DFT results

Formula & Symmetry & Method & Remark & Magnetic moment [μB per atom] \\
\hline
SrLaNi2N2 & P-4m2 & HSE06 & - & 0.17 \\
FeZn5 & R32 & LDA & not the ground state & 0.22 \\